Calculated properties

* Pd₃Mo₂ [I4/mmm], (0 0 1)-oriented surface, 9.9 Å thick film: DFT (PBEsol) surface energy per unit area 1.69 J m⁻²
* AlGaSe₃, neutral Ga vacancy in a sheet, 30-atom supercell, referenced to the pure elements: DFT (r2SCAN) formation energy E_f 2.68 eV
* Cr₄WSc [F4̄3m], Mo substituting for W, 25% Mo-doped: DFT (r2SCAN) near-Fermi-level density of states (DOS, window half-width ≈ 0.4 eV) 0.649 states/eV per atom
* Co₈NbMg₃ [P3m1], neutral Mg vacancy (next to 12 Co, 1 Mg and 3 Nb), 36-atom supercell, referenced to the pure elements: DFT (r2SCAN) formation energy E_f 2.14 eV
* AuCo₂Zr₂ [P4/mbm], (1 0 0)-oriented surface, 10.3 Å thick film: r2SCAN+rVV10 work function φ 3.71 eV
* SnVTiTaS₈ [P2/m]: DFT (r2SCAN) near-Fermi-level density of states (DOS, window half-width ≈ 0.4 eV) 0.235 states/eV per atom, spin polarization around the Fermi energy 64.27 %, max. atomic spin moment ms 1.648 μB
* Cu2AsCl [P3m1], (11-20) surface, 10.0 Å film: DFT (PBEsol) work function φ 5.32 eV
* Cu₃Co [P6̄m2], (112̄0)-oriented surface, 7.5 Å thick film: DFT (r2SCAN) magnetization M 0.47 μB per atom
* Nb₅Te₄ [I4/m], As substituting for Nb (7-fold site), substituted fraction x = 1/15: DFT (r2SCAN) (remark: doubtful: the cells may differ in a second way, such as a distortion that only some of them made, so their differences needn't come from the stated change) near-Fermi-level density of states (DOS, window half-width ≈ 0.4 eV) 0.485 states/eV per atom
* Nb₂YBa₃O₉ [P3̄m1]: DFT (r2SCAN) unit-cell parameter a 5.918 Å, cell length c 7.263 Å
* FeNaGe₂O₆ pyroxene, (0 0 1)-oriented surface, 10.5 Å thick film: HISS (remark: not the ground state) ionization potential (IP) 7.98 eV
* InIr [C2/m], (0 1 0)-oriented surface, 6.7 Å thick film: r2SCAN+SOC (remark: doubtful: it includes the strain energy of another functional's geometry) surface energy per unit area 1.31 J m⁻²